Formula & System & Functional & Remark & Valence band edge referenced to the upper vacuum level [eV] & CBM vs. vacuum (top surface) [eV] \\
\hline
parallel-stacked 4-layer WSe$_{2}$ with an AbA BcB AbA BcB sequence & sites lettered from the bottom, anions in capitals & rev-vdW-DF2 & not checked against measurements & -5.126 & -4.026 \\